First-principles data

## MnIr₂ (#65), +2.4% uniaxial strain along [010]
GGA-PBEsol results
remark: doubtful: two programs disagree under PBEsol
uniaxial tensile stress (negative in compression): 6.545 GPa

## Ca₂Pt₅AuAl₄ (#65), +1.5% uniaxial strain along [001], other dimensions held
r²SCAN results
uniaxial tensile stress (negative in compression): 4.117 GPa

## ordered MgScMo₀.₅W₀.₅O₄ (#12), +1.5% uniaxial strain along [010]
GGA-PBEsol results
remark: not the ground state
uniaxial tensile stress (negative in compression): 3.056 GPa

## NaAg₂ScCl₆ (#148), +1% uniaxial strain along [1-100]
HSE results
uniaxial tensile stress (negative in compression): 0.275 GPa

## Si₃Se₄ (#55), -0.8% uniaxial strain along [010]
GGA-PBEsol results
uniaxial tensile stress (negative in compression): -0.881 GPa

## In₄N₃As (#156), -3.6% uniaxial strain along [0001]
HISS results
uniaxial tensile stress (negative in compression): -6.240 GPa

## Ti₃InN (#221), +4.5% uniaxial strain along [001]
LDA results
uniaxial tensile stress (negative in compression): 4.164 GPa

## LaAgOSe (P4/nmm), -2% uniaxial strain along [001]
PBEsol+D3 results
uniaxial tensile stress (negative in compression): -1.433 GPa

## ordered Sn₀.₅Si₀.₅O₂ (#82), -3.6% uniaxial strain along [100], other dimensions held
HSE results
remark: doubtful: the run may have ended in a false, metastable or unconverged electronic or spin state
uniaxial tensile stress (negative in compression): -2.001 GPa

## 2H-ScCuO2 (P63/mmc), +2% uniaxial strain along [0001], other dimensions held
GGA-PBEsol results
uniaxial tensile stress (negative in compression): 7.477 GPa

## Ga₂Sb (#194), -1.2% uniaxial strain along [0001]
HSE results
uniaxial tensile stress (negative in compression): -1.522 GPa

## Ir5Al4Ge (P4/mmm), +2% uniaxial strain along [110], other dimensions held
GGA-PBEsol results
uniaxial tensile stress (negative in compression): 6.457 GPa